Computed values

crystal & symmetry & functional & near-Fermi-level density of states (DOS, window half-width ≈ 0.2 eV) [states/eV per atom] & ⟨v_F⟩ [10⁵ m/s] & VRH shear modulus G [GPa] & VRH-averaged elastic modulus E [GPa] & ν_H & polycrystalline longitudinal sound velocity [km/s] \\
\hline
La2PdCu & #38 & HSE & 0.755 & 3.749 & 12.88 & 35.82 & 0.390 & 3.157 \\